compound, space group, expt., functional, result
Ti3U2Si4, "P2_1/c, #14", -, r²SCAN, density 7.64 g/cc; signed distance to the hull of all other phases (positive above) -16 meV per atom; cohesive energy of the solid 5.50 eV atom⁻¹; density of states at the Fermi energy 0.81 per eV per atom
Sn3Ni2La12, "I4/mmm, #139", -, r²SCAN, density 6.63 g/cc; signed distance to the hull of all other phases (positive above) 59 meV per atom; cohesive energy of the solid 4.31 eV atom⁻¹; density of states at the Fermi energy 0.95 per eV per atom
Re2LuCP, "Cmcm, #63", -, r²SCAN, density 13.29 g/cc; signed distance to the hull of all other phases (positive above) 244 meV per atom; cohesive energy of the solid 6.61 eV atom⁻¹; density of states at the Fermi energy 0.53 per eV per atom
LuOF (lutetium oxide fluoride), "R-3m, #166", -, r²SCAN, density 9.39 g/cc; signed distance to the hull of all other phases (positive above) 18 meV per atom; cohesive energy of the solid 6.81 eV atom⁻¹
Rb3(OH)3·2H2O, "P1, #1", -, r2SCAN+rVV10, density 3.16 g/cc; signed distance to the hull of all other phases (positive above) 11 meV per atom; cohesive energy of the solid 3.55 eV atom⁻¹
BiOF (bismuthyl fluoride), "Imm2, #44", "BiOF (zavaritskite, P4/nmm): density = 9.21 g/cm³ (calculated from X-ray cell)", PBE, density 8.21 g/cc; signed distance to the hull of all other phases (positive above) 83 meV per atom; cohesive energy of the solid 3.99 eV atom⁻¹
BeCeSi2, "Cmcm, #63", -, r²SCAN, density 4.98 g/cc; signed distance to the hull of all other phases (positive above) 47 meV per atom; cohesive energy of the solid 4.75 eV atom⁻¹; density of states at the Fermi energy 0.73 per eV per atom
TcTiRa2O6, "Amm2, #38", -, r²SCAN, density 8.47 g/cc; signed distance to the hull of all other phases (positive above) 18 meV per atom; cohesive energy of the solid 5.89 eV atom⁻¹
K2LiInF6, Fm-3m, -, r²SCAN, density 3.77 g/cc; signed distance to the hull of all other phases (positive above) -16 meV per atom; cohesive energy of the solid 4.13 eV atom⁻¹
La2AgH2, I4/mmm, -, r2SCAN+D3, density 6.46 g/cc; signed distance to the hull of all other phases (positive above) 33 meV per atom; density of states at the Fermi energy 0.76 per eV per atom
Ga2Ni9Mn, "P4/mmm, #123", -, r²SCAN, density 9.00 g/cc; signed distance to the hull of all other phases (positive above) 6 meV per atom; cohesive energy of the solid 4.48 eV atom⁻¹; density of states at the Fermi energy 0.57 per eV per atom
NiIn2S4 (nickel thioindate), "P-3m1, #164", "NiIn2S4 (spinel, Fd-3m): density = 4.794 g/cm³ (X-ray density)", r²SCAN, density 4.30 g/cc; cohesive energy of the solid 3.68 eV atom⁻¹
V2KCsF6, "P6_3/mmc, #194", -, r2SCAN+U, density 4.05 g/cc; signed distance to the hull of all other phases (positive above) 44 meV per atom
CuKS, "Pnma, #62", -, r2SCAN+rVV10, density 2.79 g/cc; signed distance to the hull of all other phases (positive above) 24 meV per atom; cohesive energy of the solid 3.54 eV atom⁻¹
Pb3Zn5Li8, "P-43m, #215", -, r²SCAN, density 6.15 g/cc; signed distance to the hull of all other phases (positive above) 10 meV per atom; cohesive energy of the solid 2.06 eV atom⁻¹; density of states at the Fermi energy 0.18 per eV per atom
PbPt2Li4Si, "P-4m2, #115", -, r²SCAN, density 9.25 g/cc; cohesive energy of the solid 3.77 eV atom⁻¹; density of states at the Fermi energy 0.33 per eV per atom
VFeF6, "R-3, #148", -, r²SCAN, density 3.62 g/cc; cohesive energy of the solid 4.75 eV atom⁻¹
Ni4Sc3Si4, "Immm, #71", -, r²SCAN, density 5.16 g/cc; signed distance to the hull of all other phases (positive above) -1 meV per atom; cohesive energy of the solid 5.35 eV atom⁻¹; density of states at the Fermi energy 0.43 per eV per atom
BaSF, "Cmce, #64", -, r2SCAN+rVV10, density 4.46 g/cc; cohesive energy of the solid 5.02 eV atom⁻¹
NbNiSe3, "C2/m, #12", -, r2SCAN+rVV10, density 5.98 g/cc; signed distance to the hull of all other phases (positive above) 60 meV per atom; cohesive energy of the solid 4.67 eV atom⁻¹; density of states at the Fermi energy 0.56 per eV per atom
double perovskite IrCuSr2O6, -, -, PBEsol, density 7.24 g/cc; density of states at the Fermi energy 0.41 per eV per atom
NaC7, "P2/m, #10", -, r2SCAN+rVV10, density 2.12 g/cc; signed distance to the hull of all other phases (positive above) 37 meV per atom; cohesive energy of the solid 6.85 eV atom⁻¹; density of states at the Fermi energy 0.22 per eV per atom
La2SrSe4, "I-42d, #122", -, r2SCAN+rVV10, density 5.97 g/cc; cohesive energy of the solid 5.41 eV atom⁻¹
ScCoRhGa4, P4/mmm, -, r²SCAN, density 7.65 g/cc; signed distance to the hull of all other phases (positive above) 37 meV per atom; cohesive energy of the solid 4.20 eV atom⁻¹; density of states at the Fermi energy 0.41 per eV per atom